Simulation summary

Cs₂VIBr₅ in I4mm / r2SCAN+U+rVV10 / absolute value of eQV_zz/h at the vanadium nucleus: 10.7 MHz / highest nuclear quadrupole resonance frequency of vanadium: 2.29 MHz / electric field gradient (EFG) Vzz at iodine nuclei: 42.5 ×10²¹ V/m² / iodine electric field gradient (EFG) asymmetry parameter: 0.21 / absolute value of eQV_zz/h at the iodine nucleus: 707 MHz / highest nuclear quadrupole resonance frequency of iodine: 210 MHz
LaClF₂ in Cmcm / r²SCAN / absolute value of eQV_zz/h at the chlorine nucleus: 10.6 MHz / highest nuclear quadrupole resonance frequency of chlorine: 5.92 MHz / electric field gradient (EFG) Vzz at fluorine nuclei: -2.83 ×10²¹ V/m² / fluorine electric field gradient (EFG) asymmetry parameter: 0.26
cesium sodium beryllium fluoride (Cs₃NaBe₂F₈) in P3̄m1 / r²SCAN / absolute value of eQV_zz/h at the beryllium nucleus: 0.188 MHz / highest nuclear quadrupole resonance frequency of beryllium: 0.094 MHz
potassium uranium gold antimonide (KUAu₂Sb₂) in P3̄m1 / r2SCAN+rVV10 / absolute value of eQV_zz/h at the antimony nucleus: 286 MHz / highest nuclear quadrupole resonance frequency of antimony: 85.9 MHz
strontium indium sulfide (SrIn₂S₄) in Cmcm / r²SCAN / absolute value of eQV_zz/h at the indium nucleus: 250 MHz / highest nuclear quadrupole resonance frequency of indium: 41.6 MHz
intermetallic LaMgAu₄Zn₂ in R3̄m / r²SCAN / absolute value of eQV_zz/h at the magnesium nucleus: 1.67 MHz / highest nuclear quadrupole resonance frequency of magnesium: 0.500 MHz / electric field gradient (EFG) Vzz at zinc nuclei: 3.48 ×10²¹ V/m² / zinc electric field gradient (EFG) asymmetry parameter: 0.00 / absolute value of eQV_zz/h at the zinc nucleus: 10.3 MHz / highest nuclear quadrupole resonance frequency of zinc: 3.08 MHz
strontium scandium osmium oxide (Sr₂ScOsO₆) in P2₁/c / r²SCAN / absolute value of eQV_zz/h at the scandium nucleus: 1.53 MHz / highest nuclear quadrupole resonance frequency of scandium: 0.321 MHz
Ba2Pt4Ga3Sb in P-4m2 / r²SCAN / absolute value of eQV_zz/h at the antimony nucleus: 165 MHz / highest nuclear quadrupole resonance frequency of antimony: 49.4 MHz
Ca₂SbAs₂ in P4/mbm / r2SCAN+rVV10 / absolute value of eQV_zz/h at the antimony nucleus: 367 MHz / highest nuclear quadrupole resonance frequency of antimony: 110 MHz / electric field gradient (EFG) Vzz at arsenic nuclei: 21.1 ×10²¹ V/m² / arsenic electric field gradient (EFG) asymmetry parameter: 0.06 / absolute value of eQV_zz/h at the arsenic nucleus: 159 MHz / highest nuclear quadrupole resonance frequency of arsenic: 79.3 MHz
intermetallic Sc₂TiCo₃ in Cmmm / r²SCAN / absolute value of eQV_zz/h at the titanium nucleus: 5.93 MHz / highest nuclear quadrupole resonance frequency of titanium: 1.25 MHz
(O₂)Zn₂F₆ in P2/c / r2SCAN+rVV10 / absolute value of eQV_zz/h at the oxygen nucleus: 9.28 MHz / highest nuclear quadrupole resonance frequency of oxygen: 2.71 MHz
intermetallic HfPdPtAu in I4̄m2 / r²SCAN / absolute value of eQV_zz/h at the palladium nucleus: 33.9 MHz / highest nuclear quadrupole resonance frequency of palladium: 10.2 MHz
RbMgCl3·6H2O in C2/c / r²SCAN / absolute value of eQV_zz/h at the magnesium nucleus: 1.15 MHz / highest nuclear quadrupole resonance frequency of magnesium: 0.328 MHz
intermetallic Zr₂AuZn₆ in P3̄m1 / r²SCAN / absolute value of eQV_zz/h at the zinc nucleus: 5.58 MHz / highest nuclear quadrupole resonance frequency of zinc: 1.48 MHz
MnSb₂F₈ in C2/m / r2SCAN+U+rVV10 / absolute value of eQV_zz/h at the antimony nucleus: 406 MHz / highest nuclear quadrupole resonance frequency of antimony: 121 MHz
ScCo4Ga8 in I4/mmm / r²SCAN / absolute value of eQV_zz/h at the cobalt nucleus: 6.60 MHz / highest nuclear quadrupole resonance frequency of cobalt: 1.41 MHz
lanthanum magnesium tin nitride (LaMg₂SnN) in P4/mmm / r²SCAN / absolute value of eQV_zz/h at the magnesium nucleus: 12.8 MHz / highest nuclear quadrupole resonance frequency of magnesium: 3.75 MHz / electric field gradient (EFG) Vzz at tin nuclei: 12.3 ×10²¹ V/m² / tin electric field gradient (EFG) asymmetry parameter: 0.00 / electric field gradient (EFG) Vzz at nitrogen nuclei: -6.38 ×10²¹ V/m² / nitrogen electric field gradient (EFG) asymmetry parameter: 0.00
ZrTiAsP in P6̄m2 / r²SCAN / absolute value of eQV_zz/h at the titanium nucleus: 10.8 MHz / highest nuclear quadrupole resonance frequency of titanium: 2.31 MHz / electric field gradient (EFG) Vzz at phosphorus nuclei: 0.95 ×10²¹ V/m² / phosphorus electric field gradient (EFG) asymmetry parameter: 0.00
intermetallic CaTiPd₆ in P4/mmm / r²SCAN / absolute value of eQV_zz/h at the titanium nucleus: 1.86 MHz / highest nuclear quadrupole resonance frequency of titanium: 0.399 MHz
Sr2ZnPtO6 in I4/m / r²SCAN / absolute value of eQV_zz/h at the zinc nucleus: 6.40 MHz / highest nuclear quadrupole resonance frequency of zinc: 1.92 MHz
intermetallic Ba₂ScPt₄Sn₃ in P4̄m2 / r²SCAN / absolute value of eQV_zz/h at the scandium nucleus: 20.4 MHz / highest nuclear quadrupole resonance frequency of scandium: 4.36 MHz
rubidium lithium thorium sulfide (Rb₂Li₂ThS₄) in C2/m / r2SCAN+rVV10 / absolute value of eQV_zz/h at the lithium nucleus: 0.045 MHz / highest nuclear quadrupole resonance frequency of lithium: 0.026 MHz / electric field gradient (EFG) Vzz at thorium nuclei: 20.2 ×10²¹ V/m² / thorium electric field gradient (EFG) asymmetry parameter: 0.12 / absolute value of eQV_zz/h at the thorium nucleus: 1519 MHz / highest nuclear quadrupole resonance frequency of thorium: 454 MHz
barium beryllium chloride (BaBeCl₄) in P2₁/m / r2SCAN+rVV10 / absolute value of eQV_zz/h at the beryllium nucleus: 0.062 MHz / highest nuclear quadrupole resonance frequency of beryllium: 0.033 MHz
manganese nickel silicide (Mn₃Ni₂Si) in Fd3̄m / r²SCAN / absolute value of eQV_zz/h at the nickel nucleus: 11.1 MHz / highest nuclear quadrupole resonance frequency of nickel: 5.54 MHz / electric field gradient (EFG) Vzz at silicon nuclei: -3.61 ×10²¹ V/m² / silicon electric field gradient (EFG) asymmetry parameter: 0.21